Simulation summary

We ran GGA-PBEsol on BaLaCuS2Se (Cmcm) and found that its hole eff. mass (directional harmonic avg.) is 0.646 m_0.

When Ca4PBiBr2 (P2/m) is calculated with DFT-LDA, the hole eff. mass (directional harmonic avg.) is 0.353 m_0.

When LiNbRhGa (F-43m, cubic) is calculated with MS1, the hole eff. mass (directional harmonic avg.) is 0.279 m_0.

We ran DFT-LDA on CsPdCl<sub>3</sub> (C2/m, monoclinic) and found that its hole eff. mass (directional harmonic avg.) is 2.297 m_0.

When CN<sub>2</sub>OS<sub>2</sub> (P2<sub>1</sub>2<sub>1</sub>2<sub>1</sub>, orthorhombic) is calculated with HSE06+D3(BJ) (remark: doubtful), the hole eff. mass (directional harmonic avg.) is 5.838 m_0.

When Ag₂BeI₄ (I4̄2m) is calculated with rSCAN, the hole eff. mass (directional harmonic avg.) is 0.635 m_0.

We ran GGA-PBEsol on KCuAl<sub>2</sub>Se<sub>4</sub> (I-4, tetragonal) and found that its hole eff. mass (directional harmonic avg.) is 1.380 m_0, its shear modulus (VRH average) is 6.21 GPa, its Hill-averaged Young's modulus is 17.69 GPa, its c<sub>11</sub> is 80.28 GPa and its c<sub>12</sub> is 47.42 GPa.

We ran r²SCAN on CdZn3S2Te2 (R3m) (remark: doubtful: the gap is so narrow that the bands may be inverted) and found that its hole eff. mass (directional harmonic avg.) is 0.260 m_0.

We ran SCAN+rVV10 on CaCdO2 (P3121) and found that its hole eff. mass (directional harmonic avg.) is 3.355 m_0.

When Pb<sub>2</sub>LaTaO<sub>6</sub> (R-3, rhombohedral) is calculated with GGA-PBEsol (remark: doubtful), the hole eff. mass (directional harmonic avg.) is 0.724 m_0.

When Cd<sub>3</sub>Zn<sub>4</sub>Te<sub>7</sub> (R3m, rhombohedral) is calculated with DFT-LDA, the hole eff. mass (directional harmonic avg.) is 0.200 m_0.

We ran r2SCAN+D3(BJ)-ATM on Zn<sub>2</sub>GeTe<sub>4</sub> (I-42m, tetragonal) and found that its hole eff. mass (directional harmonic avg.) is 0.387 m_0.

We ran DFT-LDA on NaGaGeSe<sub>2</sub>S<sub>2</sub> (C2, monoclinic) and found that its hole eff. mass (directional harmonic avg.) is 0.718 m_0 and its enthalpy of mixing ΔH<sub>mix</sub> from the I-4 end members NaGaGeS<sub>4</sub> and NaGaGeSe<sub>4</sub> is -3.219 meV atom⁻¹.

We ran SCAN+rVV10 on Ga<sub>2</sub>AlB<sub>2</sub>P<sub>5</sub> (R3m, rhombohedral) and found that its hole eff. mass (directional harmonic avg.) is 0.315 m_0.

We ran GGA-PBEsol on Ba<sub>3</sub>CdN<sub>2</sub>O (P4/mmm, tetragonal) (remark: doubtful: the gap is so narrow that the bands may be inverted) and found that its hole eff. mass (directional harmonic avg.) is 0.532 m_0.

When CaPbCdO2Cl2 (Cm) is calculated with r2SCAN+rVV10 (remark: doubtful), the hole eff. mass (directional harmonic avg.) is 1.047 m_0.

We ran optB88-vdW on Y<sub>2</sub>InAlS<sub>6</sub> (R3, rhombohedral) and found that its hole eff. mass (directional harmonic avg.) is 0.501 m_0.

We ran GGA-PBEsol on HgHfI<sub>6</sub> (R-3, rhombohedral) and found that its hole eff. mass (directional harmonic avg.) is 0.641 m_0, its shear modulus (VRH average) is 6.57 GPa, its Hill-averaged Young's modulus is 17.77 GPa, its c<sub>11</sub> is 29.73 GPa and its c<sub>12</sub> is 14.01 GPa.

When ZrAuGa (F-43m, cubic) is calculated with r²SCAN (remark: doubtful), the hole eff. mass (directional harmonic avg.) is 0.557 m_0.

We ran r2SCAN+D3(BJ) on Sr2SI2 (R-3m) and found that its hole eff. mass (directional harmonic avg.) is 0.710 m_0.

When BAl4As4Sb (Imm2) is calculated with DFT-LDA (remark: doubtful), the hole eff. mass (directional harmonic avg.) is 0.354 m_0.

We ran r2SCAN+rVV10 on YLu<sub>3</sub>Ni<sub>4</sub>Sb<sub>4</sub> (P-43m, cubic) and found that its hole eff. mass (directional harmonic avg.) is 0.219 m_0 and its enthalpy of mixing ΔH<sub>mix</sub> from the F-43m end members YNiSb and LuNiSb is 2.721 meV atom⁻¹.

We ran r²SCAN on B<sub>4</sub>PAsSb<sub>2</sub> (I-42m, tetragonal) and found that its hole eff. mass (directional harmonic avg.) is 0.223 m_0.

We ran DFT-LDA on Rb5AuI4 (I4/mmm) and found that its hole eff. mass (directional harmonic avg.) is 1.444 m_0, its shear modulus (VRH average) is 6.17 GPa, its Hill-averaged Young's modulus is 16.49 GPa, its c<sub>11</sub> is 25.75 GPa and its c<sub>12</sub> is 22.01 GPa.